First-principles data

| Formula | Space group | Case | Method | Remark | ΔHf [eV/atom] | measured |
|---|---|---|---|---|---|---|
| rhombohedral calcium gallium arsenide (CaGa2As2) | R-3m | - | PW91 | doubtful: it includes the strain energy of another functional's geometry | -0.65 | - |
| monoclinic Mg2Zn2STe3 | Cm | - | DFT (PBEsol) | - | -0.69 | - |
| rhombohedral scandium gallium oxide (Sc5Ga3O12) | R3 | - | r2SCAN meta-GGA | - | -3.14 | - |
| Hf2Nb3WN6 | P3m1 | - | DFT (PBEsol) | doubtful: it includes the strain energy of another functional's geometry | -1.34 | - |
| monoclinic In4GaAs2Sb3 | Cm | - | r2SCAN+rVV10 | doubtful: it includes the strain energy of another functional's geometry | -0.25 | - |
| tetragonal potassium bismuth fluoride (KBiF6) | P42/mcm | - | DFT (PBEsol) | - | -2.22 | - |
| Al2In2AsSb3 | Amm2 | - | PET-OMAD-S (machine-learned potential) | - | -0.13 | - |
| rock salt SrS | Fm-3m | - | DFT (PBEsol) | doubtful: it includes the strain energy of another functional's geometry | -2.21 | formation enthalpy -472.4 kJ/mol (298 K) |
| orthorhombic tantalum molybdenum selenide (TaMoSe4) | Pmmn | sheet, 1 monolayer | PBE+D3(BJ) | - | -0.61 | - |
| monoclinic indium gallium selenide (In2GaSe3) | Cm | - | PBE+D3(BJ) | - | -0.49 | - |
| monoclinic Hf3Zr2S9Se | Cm | sheet, 1 monolayer | PET-OMat-S+D3(BJ) (machine-learned potential) | - | -1.56 | - |
| Zr2NiPtGe2 | P-4m2 | - | DFT (PBEsol) | - | -0.92 | - |
| monoclinic Bi2Sb2S3Te3 | Cm | sheet, 1 monolayer | SCAN | doubtful: it includes the strain energy of another functional's geometry | -0.15 | - |
| cubic strontium zirconium titanium oxide (Sr2ZrTiO6) | Fm-3m | - | SevenNet-l3i5 (machine-learned potential) | - | -3.17 | - |
| orthorhombic iridium nickel germanide (IrNiGe2) | Pmn21 | - | DFT (PBE) | - | -0.33 | - |
| monoclinic W2Mo2Se7Te | Pm | - | PBE+D3(BJ) | - | -0.56 | - |
| ZrSi2-type HfSi2 | - | - | BLYP | doubtful: it includes the strain energy of another functional's geometry | -0.27 | - |
| sulvanite-type Cu3TaS4 | P-43m | - | DFT (PBE) | - | -0.62 | - |
| orthorhombic GaAlNP | P2221 | - | PET-OMAD-S (machine-learned potential) | - | -0.53 | - |
| half-Heusler MgCuSn | - | - | PET-OMAD-S (machine-learned potential) | - | -0.20 | - |
| orthorhombic intermetallic CaBi2 | Cmcm | - | PET-OMAD-S (machine-learned potential) | - | -0.60 | - |
| monoclinic In2Ga2Se3Te | Pm | - | PET-MAD-S 1.6+D3(BJ) (machine-learned potential) | - | -0.59 | - |
| monoclinic manganese cadmium vanadium oxide (MnCdV2O7) | C2 | - | r2SCAN meta-GGA | - | -2.30 | - |
| trigonal W3TiSi2C6 | P31m | - | r2SCAN meta-GGA | - | 0.21 | - |